DFT results

compound  symmetry  system  functional  mean lattice thermal conductivity κ_L at room temperature (BTE, machine learning potential) [W/m·K]  largest eigenvalue of the κ_l tensor at room temperature (MLIP + BTE) [W/m·K]  κ_L along the lowest-κ direction at room temperature (MLIP, BTE) [W/m·K]  MLIP-based Boltzmann-transport lattice thermal conductivity anisotropy (highest/lowest direction) at room temperature  average lattice thermal conductivity without isotope scattering at room temperature from the Boltzmann transport equation with a machine-learned interatomic potential [W/m·K]  mean frequency-normalised phonon linewidth at room temperature from MLIP-based Boltzmann transport [%]
LaZnAsO  #166  temperature: 300  Boltzmann equation in PET-MAD, on a structure that the potential relaxed and DFT didn't  5.80  6.88  3.64  1.89  5.84  2.30
GaGe2Si4As  R3m  temperature: 300  Boltzmann equation in PET-MAD, on a structure that the potential relaxed and DFT didn't  49.24  56.03  35.67  1.57  53.21  0.35